When the reaction C5H14NSi* + NH3 → SiMe3(NMe2) + NH2* at a full inhibitor layer of (dimethylamino)trimethylsilane (bound by SiMe3(NMe2) → SiC5H14N* + ½ H2; 1.9 per nm²) on clean ruthenium (0001) surface (1.57 nm² periodic slab, gas held at 10 Pa) is calculated with transition-state theory on rev-vdW-DF2//r²SCAN+rVV10 (remark: r2SCAN+rVV10 missed its lab check on layers' densities and losses; the loss may only thin the layer), the log10(net TOF / s⁻¹) at 150 °C, without competing reactions is -7.5, the log10(net TOF / s⁻¹) at 250 °C, without competing reactions is -5.8, the log10(net TOF / s⁻¹) at 350 °C, without competing reactions is -4.6 and the log10(net TOF / s⁻¹) at 450 °C, without competing reactions is -3.7.

When Nb5B6 (Cmmm) is calculated with r²SCAN+rVV10//rev-vdW-DF2 (remark: not checked against measurements), the ΔfH at T = 298 K within the harmonic approximation is -0.868 eV per atom.

We ran DFT-HSE06 on Ba-doped m-Hf0.25Zr0.75O2 (P21/c), 6.25 cat% Ba, with 3.12% compensating O vacancies (fully relaxed Zr23Hf7Ba2O62 supercell, one special quasi-random structure) (remark: not checked against measurements) and found that its computed energy band gap (counting any defect levels) is 5.32 eV.

We ran optB88-vdW//rev-vdW-DF2 on atomic Cu adsorbed on Al-terminated θ-CuAl2(001) precovered with 10.9 Al per nm² (1.46 nm² cell) (remark: the same calculation in rev-vdW-DF2 missed its lab check on clean surfaces) and found that its E_form relative to bulk Cu is -0.36 eV.

We ran r²SCAN-D4//ωB97X-D3(BJ) on gaseous CoH(CO) (name: carbonylhydridocobalt) (remark: not checked against measurements) and found that its vertical ionisation energy (VIE) is 9.09 eV and its vertical EA is 1.05 eV.

When the reaction [Cu(H2O)6]²⁺ + C4H2O4²⁻ ⇌ [Cu(C4H2O4)(H2O)3] + 3 H2O in aqueous solution (ligand, in any protonation state: maleate) is calculated with ωB97M-V/C-PCM//B3LYP-D4 with no outer waters (remark: the same calculation in ωB97M-V/SMD missed its lab check), the log₁₀ K_bind (25 °C) is 23.0.

We ran scalar-relativistic r²SCAN on a pair of neutral He and Sn atoms in vacuum (lowest electronic state located, positive if the negative end points away from Sn) and found that its μ(R = 0.1 Å) is -0.35 D, its μ(R = 0.125 Å) is -0.39 D, its μ(R = 0.15 Å) is -0.41 D, its μ(R = 0.2 Å) is -0.38 D, its μ(R = 0.25 Å) is -0.41 D and its μ(R = 0.3 Å) is -0.46 D.

When wurtzite AlN doped with 16.7% Dy on the cation sites (cell relaxed to zero stress, single Al40Dy8N48 SQS, all units switched together via the layered hexagonal phase) is calculated with HSE06 on r²SCAN+rVV10 geometries (remark: not checked against measurements), the activation barrier for ferroelectric switching is 247.2 meV per formula unit.

We ran LAK on r²SCAN geometries on a Zn atom (neighbours O at 1.96, 1.96 and 2.08 Å; H at 1.67 Å; nearest metal Zn at 2.76 Å; 1.67 Å from the defect) at an O vacancy holding two H (charge +2; as one H on metal and a hydroxyl; the missing O was bonded to 1 In and 3 Zn; nearest metals Zn at 2.0 Å, Zn at 2.3 Å, Zn at 2.4 Å, In at 2.4 Å and Zn at 3.2 Å) in amorphous In-Zn oxide (In:Zn = 1:3) (remark: such values missed their lab check; a learned potential made the glass) and found that its C_Q(⁶⁷Zn) is 17.3 MHz and its electric-field-gradient (EFG) asymmetry η is 0.07.

When the aqueous cleavage of the Ge-O bond of Ge(OH)F2-OGe(OH)3 (a cluster model of GeO2) by acid hydrolysis with H3O⁺ (3 further explicit waters, etchant at 1 mol/L, associative path) is calculated with PBE0-D3(BJ)/SMD//B3LYP-D4 (remark: this method missed its lab check; the change with temperature is unreliable; probably too high, as the hydronium must stay beside the bond), the log₁₀(k_TST/s⁻¹) per bond (80 °C, [etchant] = 1 M) is 2.3 and the log₁₀(k_TST/s⁻¹) per bond (160 °C, [etchant] = 1 M) is 2.0.

We ran HSE06 ΔSCF on r²SCAN+rVV10 geometries on a C atom (in C5H8O2; bonded to O and 2 C, and to Si of the surface) of reacted acetylacetone (enol) (inserted into a surface Si-Si bond) on Si(100)-(2×1), with one OH and one H on each dimer, and every OH on the same side of the row (coverage 0.85 per nm²) (remark: not checked against measurements; other products may be lower) and found that its C 1s XPS chemical shift with respect to the C atom of gaseous acetylacetone that is bonded to O and 2 C and lies 1.25, 1.43 and 1.50 Å from its non-hydrogen neighbours is -2.38 eV.

We ran r²SCAN on HSE06 geometries on the point defect C(i) in alpha-quartz SiO2 (P3221, trigonal) (charge +1, spin 1/2, about C1 symmetry, nucleus: O with 2 Si at 1.58 to 1.64 Å, 3.87 Å from the atom with the most spin) (remark: a lower, rearranged state exists; in a test radical the isotropic part was over 25% off the all-electron value) and found that its isotropic hyperfine interaction with the oxygen-17 nucleus is -13.3 MHz and its b(¹⁷O) in A∥ = a + 2b is -5.18 MHz.

We ran r²SCAN+rVV10 on a slab model of the monoclinic HfO2 (-101) surface (P21/c, free-standing, 8 cation layers) (35 Å² surface cell, 1 NH3 added to each of the top and bottom faces) (remark: not checked against measurements; sensitive to the arrangement of H; the k-mesh can miss a band edge) and found that its E_vac − E_CBM(bulk) at the surface with the higher vacuum level is 1.84 eV and its electron affinity χ of the lower-E_vac face, referenced to the bulk conduction band minimum is 1.05 eV.

When interstitial O2 in low-density a-InGaZnO4 (5.53 g/cm³) (at a void-edge site hosting molecular O2 (S = 1) at q = 0, neither O coordinated to a metal, EF = EC, O2 gas reference) is calculated with HSE06 (relaxed in HSE06) (remark: a learned potential made the glass; not checked against measurements, and a related check on crystals missed; without dispersion; one site in one model), the E_f (q = -1) is -0.64 eV.

We ran r²SCAN-D4//ωB97X-D3(BJ) on the gas-phase dissociative electron attachment e⁻ + Zn(EtCp)2 → Zn(EtCp)⁻ (as loosely held pieces) + EtCp (remark: not checked against measurements) and found that its thermochemical threshold at 0 K is 0.64 eV.

When the reaction Si-N + H2O → Si-OH + H-N of one molecule with one Si-N bond in amorphous SiBCN with 8% H (modelled as Si28B24N54C8H10) (at one 1.71 Å bond picked as typical, with the attacked Si bonded to 3 N and 1 C, and the leaving N to 1 H and 2 Si at angles of 114° and 128° to the bond) is calculated with PBE0-D3(BJ) on r²SCAN+rVV10 geometries (remark: the glass is a bond-switching model; this glass's gap and easiest reactions may be those of defects), the computed supercell bandgap at the Γ point prior to insertion of the molecule is 3.82 eV and the computed HOMO–LUMO gap of the reactant-complex cell at Γ is 3.83 eV.

When O2 adsorbed on the hydrogen-terminated Si0.5Ge0.5(100) surface with a (2×1) dimer reconstruction and a single H on each dimer atom (non-dissociative adsorption, θ = 0.82 nm⁻²) is calculated with rev-vdW-DF2//r²SCAN+rVV10 (remark: not checked against measurements; one random arrangement of the alloy; at best metastable, as a reacted form is lower in r2SCAN+rVV10; a bond of the surface opens), the binding energy to the surface (negative if bound) is -0.33 eV.

When an O atom (bonded to 1 In and 2 Ga; 3.75 Å from the defect) at an O vacancy holding two H (charge +2; as one H on metal and a hydroxyl; the missing O was bonded to 3 In; nearest metals In at 1.9 Å, In at 2.1 Å, In at 2.3 Å, In at 3.1 Å and Ga at 3.3 Å) in a-InGaZnO (In:Ga:Zn = 2:1:1) is calculated with HSE06 on r²SCAN geometries (remark: such values missed their lab check; a learned potential made the glass), the ¹⁷O QCC (C_Q) is 5.87 MHz.

When the reaction Si-CH3 + NH3 → Si-NH2 + CH4 of one molecule with one Si-CH3 bond in hydrogenated amorphous silicon carbon nitride (SiCN:H) with 39 at.% H (model composition Si36N22C28H54) (one representative site, d(Si–C) = 1.87 Å, attacked Si bound to 1 N + 3 C, leaving C to 3 H + 1 Si, ∠Si–C–X = 105°, 113°, 116°) is calculated with PBE0-D3(BJ) on r²SCAN+rVV10 geometries (remark: barely checked against measurements; the glass is a bond-switching model; probably about 0.2 eV too low, to judge by coupled cluster on molecules), the TS energy (relative to the isolated molecule and bare glass) is 2.21 eV and the E_act with respect to the molecule's most favorable state next to the bond is 0.88 eV.

We ran B2GP-PLYP-D3(BJ)//ωB97X-D3(BJ) on gaseous Rh(O)H (name: hydridooxorhodium) (remark: the singlet is spin-contaminated, so the true gap is probably about twice this) and found that its Eel(S = 0) − Eel(S = 1) is 0.22 eV.

When Be-Sn co-doped wurtzite AlN with 16.7% Be and 16.7% Sn on the cation sites (fully relaxed Al32Be8Sn8N48 supercell, one special quasi-random structure) is calculated with r²SCAN+rVV10, the density is 4.158 g cm⁻³, the effective polar phonon frequency (⊥ c) is 592 cm^-1 and the ω_eff,∥ of the polar phonons (∥ c) is 551 cm^-1.

When gaseous TaH4 is calculated with ωB97M-V//PBE0-D3(BJ), the multiplicity (2S + 1) of the ground state is 2.

We ran PBEsol on HSE06 geometries on Fe on Si's site in 4H-SiC (P63mc) (4H polytype, charge +1, spin 3/2, on the hexagonal site of Si, about C3v symmetry, nucleus: Si with 4 C at 1.87 to 1.89 Å, 3.13 Å from the atom with the most spin, mean of 3 alike) (remark: the ground state is unsure; not a gapped ground state in this method; the isotropic part lacks core polarization) and found that its ²⁹Si isotropic hyperfine coupling constant is -12.0 MHz and its ²⁹Si anisotropic HFCC A_aniso (A∥ = A_iso + 2A_aniso) is -1.37 MHz.

When a Pt adatom on Pd(111) is calculated with r²SCAN+rVV10 (remark: this method missed its lab check on barriers; the slab's magnetism may be an artefact), the lowest hopping diffusion barrier is 0.156 eV.